First-principles data

- tetragonal MgScCH (space group #123): DFT-PBEsol C<sub>33</sub> 305.3 GPa, C<sub>44</sub> 86.93 GPa
- GaAl5P6 (space group Cm), -2.4% uniaxial strain along [010]: DFT (LDA) theoretical E<sub>gap</sub> 1.24 eV
- Pb2FeBiO6 (space group P4/mmm), on the lattice of Pb2FeNbO6: DFT-PBEsol magnetization M 0.34 μB per atom
- trigonal ordered InP<sub>0.5</sub>Sb<sub>0.5</sub> (space group #156): DFT-PBEsol DOS near E<sub>F</sub> (about ±0.2 eV) 0.062 states/eV per atom